Crystal  Space group  Method  Elastic-constant Debye temperature TD [K]
In2Al5AsSb6  Cm  PET-MAD-S 1.6 (machine-learned potential)  253.2